Computed values

compound	case	functional	remark	trap energy ET − EV for the +6/+5 transition, with respect to the a-InGaZnO₄ valence band [eV]
near-interface O vacancy with 2 N substituting for 2 adjacent O in model 2 of a-SiO₂ on a-InGaZnO₄	a-InGaZnO₄ side of interface 1, d = 2.3 Å	TASK	one site in one model; the glass itself may hold the carrier; involves a charge at which two N have bonded as N2 or its anion; the defect moves or rebonds away from this site; an unsure charge correction; its depth differs with its charge; the same calculation in HSE06 missed its lab check	1.48